Q: What does r2SCAN meta-GGA give for Nd4Ni7In8 (Cmmm, orthorhombic)?
A: The Nd 5d orbital occupancy per atom is 2.3, the Nd 5d-band center vs. E_F (occupied states) is -2.31 eV, the Ni 3d orbital occupancy per atom is 8.9, the Ni 3d-band center vs. E_F (occupied states) is -1.74 eV, the In 5s orbital occupancy per atom is 1.1 and the In 5s-band center vs. E_F (occupied states) is -5.96 eV.

Q: What does r2SCAN meta-GGA give for Ca2Zn3Al (Fmmm)?
A: The DOS(E_F) is 0.57 per eV per atom.

Q: What does r2SCAN meta-GGA give for BaBiIO6 (P312, trigonal)?
A: The electric field gradient V_zz at Ba is -5.02 ×10²¹ V/m², the η_Q(Ba) is 0.00, the magnitude of e²qQ/h at the Ba site is 28.6 MHz, the max. NQR freq. (Ba) is 14.3 MHz, the electric field gradient V_zz at Bi is 14.7 ×10²¹ V/m² and the η_Q(Bi) is 0.00.

Q: What does r2SCAN meta-GGA give for Ba8PtP2 (C2/m)?
A: The atomic volume is 47.2 Å^3/atom.

Task: estimate the r2SCAN meta-GGA result for Ba2Mg4ZnGa3 (P-4m2, tetragonal).
Answer: formation energy -0.26 eV/atom

Q: What does r2SCAN meta-GGA give for MgPt5Ga (P4/mmm, tetragonal)?
A: The mean Bader basin volume V_Bader of Mg is 4.9 Å^3, the mean Bader basin volume V_Bader of Pt is 19.2 Å^3 and the mean Bader basin volume V_Bader of Ga is 10.3 Å^3.

Task: estimate the r2SCAN+U result for LiVP2O7 (P2_1, monoclinic).
Answer: avg. Bader charge (Li) 0.92 e, avg. Bader charge (V) 2.07 e, avg. Bader charge (P) 3.89 e and avg. Bader charge (O) -1.54 e

Q: What does HSE06 hybrid DFT give for CsKSiOS2 (P-1, triclinic)?
A: The calculated direct band gap is 4.74 eV and the calculated E_gap with SO coupling is 4.51 eV.

Task: estimate the r2SCAN + SOC result for FeNi2PtN (P4/mmm).
Answer: orbital magnetic moment of platinum with spins along [110] 0.113 Bohr magnetons and orbital magnetic moment of nitrogen with spins along [110] 0.003 Bohr magnetons

Q: What does r2SCAN shifted to the HSE06 gap give for Li2PtPoO6 (Pnn2, orthorhombic)?
A: The calculated absorption edge offset above E_g is 0.26 eV, the direct absorption onset at α = 10 μm⁻¹ is 2.25 eV, the α_direct at λ = 589 nm is 5.3 per μm and the ideal solar cell efficiency for a 0.5 μm thick absorber with direct absorption only is 20.7 %.

Task: estimate the r2SCAN meta-GGA result for Lu2Si2O7 (P4_32_12, tetragonal).
Answer: electron effective mass for density of states calculations 0.49 m0, conduction-band effective DOS at 300 K 8.5e+18 per cm³, energy of the next conduction band above the lowest one 0.40 eV, m_h* 6.8 m0, density of states effective mass of holes 19 m0 and valence-band effective DOS at 300 K 2.2e+21 per cm³

Task: estimate the r2SCAN meta-GGA result for SrCaF5 (P4/mmm, tetragonal).
Answer: reflectance at 450 nm 1 %, reflectance at 550 nm 15 %, reflectance at 633 nm 19 % and reflectance at 650 nm 18 %

Q: What does r2SCAN meta-GGA give for ScMg2Sn (P4/mmm, tetragonal)?
A: The mean Bader basin volume V_Bader of Sc is 14.6 Å^3, the mean Bader basin volume V_Bader of Mg is 12.9 Å^3 and the mean Bader basin volume V_Bader of Sn is 46.4 Å^3.

Q: What does r2SCAN meta-GGA give for RhPd3Cu12 (P4/mmm)?
A: The avg. Bader charge (Rh) is -0.39 e, the avg. Bader charge (Pd) is -0.40 e and the avg. Bader charge (Cu) is 0.13 e.

Q: What does r2SCAN+rVV10 give for CsLaZn2Br8 (R-3)?
A: The atomic volume is 33.0 Å^3/atom.

Q: What does r2SCAN meta-GGA give for YPdAu2 (Pmmn)?
A: The formation energy is -0.81 eV/atom.